Computed values

Formula	Space group	Case	Functional	Lattice thermal conductivity along c at 300 K by the Boltzmann equation in HSE06 [W/(m K)]
V$_2$CaO$_6$	C2/c	temperature: 300	HSE06	3.43